Computed values

(101)-oriented alpha-cristobalite SiO2 with 4.9 Q3 Si-OH surface sites per nm², band of the rock of CH3 bonded to C (mixed with the twist of CH2 bonded to C and Zn; 2 modes per cell) at the reacting site after the step Hf-O-H* + ZnEt2 → Hf-O-ZnEt* + C2H6 (earlier: HfCl4 binds at O-H and loses Cl as HCl, then H2O replaces the grafted group's Cl with OH, releasing HCl (three times)), A_cell = 1.6 nm² by PBEsol (remark: not checked against measurements; another conformer than in r2SCAN+rVV10; the product may have lower forms; rough, from few k-points) => absolute IR intensity A per cell (E ∥ surface, both directions summed) 180 km/mol